Simulation summary

## C replacing N at the (11-21) twin boundary in TaN with the WC structure, ground-state solute position, one solute per 0.66 nm² of boundary
r²SCAN results
distance between the carbon solute and its closest tantalum neighbor: 2.19 Å
distance between the carbon solute and its closest nitrogen neighbor: 2.82 Å
net Bader charge of the C solute: -1.75 e
V_Vor(C solute): 10.8 Å³